Computed values

the gas-phase protolysis HfCl3F + HF → HfCl2F2 + HCl by r2SCAN-D4//ωB97X-D3(BJ) (remark: the same calculation in ωB97M-V missed its lab check on transition metals' reaction enthalpies) => reaction enthalpy at 298 K -25.7 kJ/mol
Al/Ru-terminated RuAl(110) with adsorbed CH3CHO by rev-vdW-DF2 (remark: this method missed its lab check on binding energies) => harmonic free energy of adsorption at 10 Pa (200 °C) -0.25 eV, harmonic free energy of adsorption at 10 Pa (300 °C) 0.03 eV, harmonic free energy of adsorption at 10 Pa (400 °C) 0.30 eV
Al3Pd2 [P-3m1, no. 164], D5₁₃ structure, (10-11)[-12-10] shear, all other stress components relaxed by RPBE (remark: the indices depend on the axes' setting, which may be turned 180° about c from the usual one; past the first instability in r2SCAN) => true shear stress (at 24.5% shear strain) 11.1 GPa, true shear stress (at 28% shear strain) 10.8 GPa
clean Cu(100), surface Cu atom (bonded to 8 Cu, and to Si of the adsorbate; level with the adsorbate-free surface's top heavy atom) beside reacted trisilylamine (split into H8NSi3 (on Cu) and H (on Cu)), surface coverage 0.99 nm⁻² by r2SCAN on r2SCAN+rVV10 geometries (remark: other products may be lower) => Bader charge of Cu (ground state) -0.03 e, Bader charge of Cu (with the core hole, counting its charge) 0.45 e
gaseous B(NH2)(NHtBu)2, name: aminobis(tert-butylamino)borane by binary-encounter-Bethe (BEB) theory on G0W0 levels//ωB97X-D3(BJ) (remark: not checked against measurements) => total electron-impact ionization cross section at 10 eV 0.502 Å², total electron-impact ionization cross section at 12 eV 1.34 Å², total electron-impact ionization cross section at 15 eV 4.51 Å², total electron-impact ionization cross section at 20 eV 12.0 Å², total electron-impact ionization cross section at 30 eV 22.9 Å², total electron-impact ionization cross section at 50 eV 31.8 Å²
low quartz (SiO2), zirconium–hydrogen defect pair (Zr_Si–H_i), spin magnetic moments of 1 and 0 μB in charge states 0 and -1, respectively, metastable in charge state 0 by HISS (remark: one charge is never the lowest (negative U); one vibration describes it poorly; such barriers missed their lab check, and real ones can be far lower) => classical capture barrier from the configuration-coordinate curves (electron capture at charge 0) 0.27 eV, Marcus capture barrier (electron capture at charge 0) 0.17 eV
monoclinic HfO2(-111) hydroxylated to 2.3 bridged and 2.3 terminal OH groups/nm², C atom (bonded to O and 3 C; one of 4 alike) of intact adsorbed Hf(OtBu)4, surface coverage 0.57 nm⁻² by PBEsol ΔSCF on r2SCAN+rVV10 geometries (remark: its lab check passed, but had no case like this) => core-level C 1s binding energy (from the vacuum level of the adsorbate-free surface, calibrated to one measured line) 291.47 eV
polar o-phase (Pca21) Hf0.5Zr0.5O2 (001) film with 6 layers of metal ions and vacuum on both sides, polar axis c, Hf and Zr in alternate planes, with 1 × (O replaced by N on the positive face and H⁺ added on the negative face) per 26 Å² cell by LDA on r2SCAN+rVV10 geometries (remark: not checked against measurements; rough, as the bare film leaves this phase) => energy change from the bare film (per pair of charges put on the faces, taking up NH3 and giving off H2O, negative if favorable) 2.356 eV